DFT results

SrAl$_{2}$ZrO$_{6}$ (#121) | SevenNet-0 (machine-learned potential) | enthalpy of formation -3.03 eV atom⁻¹
Ge$_{5}$SiN$_{8}$ (#216) | PBEsol (remark: doubtful: it includes the strain energy of another functional's geometry) | enthalpy of formation -0.28 eV atom⁻¹